Calculated properties

[HSE06] tetragonal magnesium gallium tin nitride MgGa2SnN4 [I-42m]: elastic stiffness constant C13 = 134.4 GPa, elastic stiffness constant C33 = 239.8 GPa, elastic stiffness constant C44 = 126.4 GPa, Poisson's ratio (Voigt–Reuss–Hill average) = 0.279, longitudinal wave velocity of the polycrystalline aggregate = 7.076 km/s, shear sound speed (polycrystalline) = 3.919 km/s
[PBEsol] tetragonal GaLaSiN [P4/nmm]: formation energy = -0.74 eV/atom
[PBEsol] orthorhombic vanadium molybdenum nitride VMoN2 [Pnnm]: formation energy = -0.93 eV/atom
[PBEsol] tetragonal Ni-Cu-In compound NiCuIn4 [I422] (remark: without LO-TO splitting): maximum zone-center phonon frequency (no LO-TO splitting) = 192 cm^-1